First-principles data

crystal & symmetry & case & method & result \\
\hline
Fe$_{3}$PtNi$_{2}$ & C2/m, #12 & +3% (001) biaxial strain & revPBE & DOS near E$_{F}$ (about ±0.2 eV) 0.641 states/eV per atom; spin polarisation in the vicinity of the Fermi level -50.95 %; max. atomic spin moment m$_{s}$ 2.866 μB \\
MoPdGe & P$\bar{6}$2m, #189 & +3% (10$\bar{1}$0) biaxial strain & RPBE & DOS near E$_{F}$ (about ±0.2 eV) 0.848 states/eV per atom \\
GePb$_{3}$C$_{3}$Sn & Pm, #6 & -1% (100) biaxial strain & PBEsol & DOS near E$_{F}$ (about ±0.2 eV) 0.177 states/eV per atom; E$_{strain}$ 2.331 meV/atom; average in-plane normal stress (+ tensile, − compressive) -1.673 GPa \\
ThTc$_{2}$Si$_{2}$ & I4/mmm, #139 & -0.8% (001) biaxial strain & WC+SOC & DOS near E$_{F}$ (about ±0.2 eV) 0.949 states/eV per atom \\